r2SCAN predicts that neutral H in an interstitial position (H(i)) in Hf3Rh2Al3 [P-62m] (24 atoms per supercell) has a maximum atomic displacement in the host lattice of 0.259 Å.
r2SCAN gives Pb substituting for Ga in Ta4GaP [P4/mcc] (1 in 4) a substitution energy of 3.21 eV.
PET-OMAD-S (machine-learned potential) gives Mg4IrPtIn2 [P-6m2] a lowest zone-centre optic mode frequency (negative when imaginary) of 54.85 1/cm.
PBEsol predicts that a neutral Pd monovacancy (V(Pd)) (9-fold site) in SrPd2Bi2 [P-1] (30 atoms per supercell, pure elements as reference) has an energy of formation of 0.85 eV.